{"compound": "monoclinic ordered Mg0.25Cd0.75Se0.25Te0.75", "space_group": "#6", "method": "r2SCAN", "remark": "without LO-TO splitting", "highest Γ-point phonon frequency [cm-1]": 267}
{"compound": "tetragonal Zn3MoTi2", "space_group": "#123", "method": "SevenNet-0 (machine-learned potential)", "remark": "without LO-TO splitting", "highest Γ-point phonon frequency [cm-1]": 263}
{"compound": "L12 Fe3Pt", "space_group": "Pm-3m", "system": "-2.4% biaxial strain in the (110) plane", "method": "MACE-MPA-0 (machine-learned potential)", "remark": "without LO-TO splitting", "highest Γ-point phonon frequency [cm-1]": 237}
{"compound": "trigonal PdO2", "space_group": "#164", "method": "PET-MAD-S 1.6+D3(BJ) (machine-learned potential)", "remark": "without LO-TO splitting", "highest Γ-point phonon frequency [cm-1]": 558}
{"compound": "Au2AsPO8", "space_group": "C2", "method": "PBEsol", "remark": "without LO-TO splitting", "highest Γ-point phonon frequency [cm-1]": 1011}
{"compound": "monoclinic GeSe2O6", "space_group": "#14", "system": "(100)-plane biaxial strain: +0.5%", "method": "PBEsol", "remark": "without LO-TO splitting", "highest Γ-point phonon frequency [cm-1]": 814}
{"compound": "rhombohedral GaVF6", "space_group": "#148", "system": "(0001)-plane biaxial strain: +0.75%", "method": "r2SCAN", "remark": "without LO-TO splitting", "highest Γ-point phonon frequency [cm-1]": 652}
{"compound": "rhombohedral ordered Sc0.25Al0.75N", "space_group": "#160", "method": "PBEsol", "remark": "without LO-TO splitting", "highest Γ-point phonon frequency [cm-1]": 805}